| Compound | Space group | Functional | Largest on-site spin moment [μ_B] |
|---|---|---|---|
| C<sub>18</sub>H<sub>19</sub>I<sub>2</sub>FeN<sub>6</sub>O<sub>3</sub>S<sub>2</sub> | Cc, no. 9 | DFT (LDA) | 3.907 |